First-principles data

Q: What does hybrid DFT (HSE06) give for Ta-site Rh in Ta3N5 (tritantalum pentanitride) [Cmcm] (8f site, 6-fold N coordination, ⟨d⟩ = 2.09 Å) (remark: this charge state isn't settled)?
A: The distance from the Rh atom to its nearest neighbour, N (charge +2) is 1.98 Å, the displacement of the Rh atom from the lattice site (charge +2) is 0.20 Å, the distance from the Rh atom to its nearest neighbour, N (charge -2) is 2.07 Å and the displacement of the Rh atom from the lattice site (charge -2) is 0.11 Å.